First-principles data

When intermetallic ScPd<sub>14</sub>Cu (space group P4/mmm, tetragonal) is calculated with r2SCAN meta-GGA, the reflectivity at 450 nm is 58 %, the reflectivity at 550 nm is 65 %, the reflectivity at 633 nm is 69 % and the reflectivity at 650 nm is 70 %. When Hf3Ti4TaN8 (space group R-3m) is calculated with r2SCAN meta-GGA, the reflectivity at 450 nm is 56 %, the reflectivity at 550 nm is 80 %, the reflectivity at 633 nm is 87 % and the reflectivity at 650 nm is 88 %. We ran r2SCAN meta-GGA on Ti4AlCO2 (space group P63/mmc) and found that its reflectivity at 450 nm is 49 %, its reflectivity at 550 nm is 52 %, its reflectivity at 633 nm is 57 % and its reflectivity at 650 nm is 57 %. When intermetallic Ba<sub>3</sub>Au (space group P4/mmm, tetragonal) is calculated with r2SCAN meta-GGA, the reflectivity at 450 nm is 45 %, the reflectivity at 550 nm is 57 %, the reflectivity at 633 nm is 56 % and the reflectivity at 650 nm is 54 %. We ran r2SCAN+rVV10 on CaZnSb<sub>2</sub> (calcium zinc antimonide) (space group Pnma, orthorhombic) and found that its reflectivity at 450 nm is 51 %, its reflectivity at 550 nm is 37 %, its reflectivity at 633 nm is 38 % and its reflectivity at 650 nm is 39 %. We ran r2SCAN meta-GGA on intermetallic Ca<sub>3</sub>Pt<sub>4</sub>Ga<sub>4</sub> (space group I-43m, cubic) and found that its reflectivity at 450 nm is 35 %, its reflectivity at 550 nm is 51 %, its reflectivity at 633 nm is 57 % and its reflectivity at 650 nm is 57 %. When intermetallic BaScPd<sub>2</sub> (space group P4/mmm, tetragonal) is calculated with r2SCAN meta-GGA, the reflectivity at 450 nm is 42 %, the reflectivity at 550 nm is 52 %, the reflectivity at 633 nm is 59 % and the reflectivity at 650 nm is 59 %. When YRu6As4 (space group P-6m2) is calculated with r2SCAN meta-GGA, the reflectivity at 450 nm is 52 %, the reflectivity at 550 nm is 51 %, the reflectivity at 633 nm is 51 % and the reflectivity at 650 nm is 52 %. We ran r2SCAN meta-GGA on intermetallic CaMgIn<sub>6</sub> (space group P4/mmm, tetragonal) and found that its reflectivity at 450 nm is 82 %, its reflectivity at 550 nm is 84 %, its reflectivity at 633 nm is 86 % and its reflectivity at 650 nm is 86 %. We ran r2SCAN meta-GGA on intermetallic MgHf<sub>5</sub> (space group P-62m, hexagonal) and found that its reflectivity at 450 nm is 51 %, its reflectivity at 550 nm is 54 %, its reflectivity at 633 nm is 56 % and its reflectivity at 650 nm is 57 %. When Au<sub>2</sub>Se (gold selenide) (space group P4/nmm, tetragonal) is calculated with r2SCAN+rVV10, the reflectivity at 450 nm is 40 %, the reflectivity at 550 nm is 35 %, the reflectivity at 633 nm is 35 % and the reflectivity at 650 nm is 35 %. We ran r2SCAN meta-GGA on SrNiIrB<sub>2</sub> (strontium nickel iridium boride) (space group I-4m2, tetragonal) and found that its reflectivity at 450 nm is 36 %, its reflectivity at 550 nm is 44 %, its reflectivity at 633 nm is 46 % and its reflectivity at 650 nm is 48 %.